{"compound": "Si(001)-(2×1) slab with the remaining surface sites passivated by hydrogen", "system": "band of the rock of SiH2 bonded to C and Ge (mixed with the rock of CH3 bonded to Si; one mode per cell) at the reacting site after the step SiH3CH3(g) → SiH2CH3* + H* (at the two atoms of one dimer (bare Ge and bare Ge)), 2.4 nm² cell", "method": "rev-vdW-DF2", "remark": "the product may have lower forms", "harmonic wavenumber [cm-1]": 420}
{"compound": "α-cristobalite SiO2(101) surface with 4.9 single silanol groups per nm²", "system": "band of the symmetric Si-C stretch of CH3 bonded to Si (mixed with the Si-N stretch of N bonded to two C and Si; one mode per cell) at the reacting site after the step O-H* + SiMe2(NMe2)2 → O-SiMe2(NMe2)* + HNMe2, 1.6 nm² cell", "method": "rev-vdW-DF2", "remark": "such values missed their lab check in r2SCAN+rVV10; the product may have lower forms; less sure, as it couples to atoms that were held", "harmonic wavenumber [cm-1]": 565}